Simulation summary

HSE06 on r2SCAN geometries run on low-density amorphous InGaZnO₄ (5.24 g/cm³), In atom (neighbours O at 2.02, 2.07, 2.11, 2.13 and 2.39 Å; nearest metal Ga at 3.01 Å; 4.32 Å from the defect) at an O vacancy (charge +1; the missing O was bonded to 1 In, 1 Ga and 1 Zn; nearest metals Ga at 1.7 Å, In at 2.2 Å, Zn at 3.0 Å, Zn at 3.4 Å and Zn at 3.8 Å) (remark: not checked against measurements; a learned potential made the glass; this method's Ga and In couplings were 30 to 70% too small in two measured radicals; the isotropic part lacks core polarization; this form is never the stable one in HSE06) finished: ¹¹⁵In isotropic hyperfine coupling constant = 24.2 MHz, smallest-magnitude principal value of the ¹¹⁵In hyperfine tensor = 23.0 MHz, ¹¹⁵In hyperfine interaction along the principal axis of second-strongest coupling = 23.2 MHz, principal value of A(¹¹⁵In) with the largest magnitude = 26.2 MHz